Calculated properties

substitutional magnesium on an tantalum site in a-Ir45Ta55, mean over sites by RPBE on r²SCAN geometries (remark: not checked against measurements; a learned potential made the glass; only 2 sites gave a value) => formation energy of the substitutional atom, bulk Mg and Ta references 0.92 eV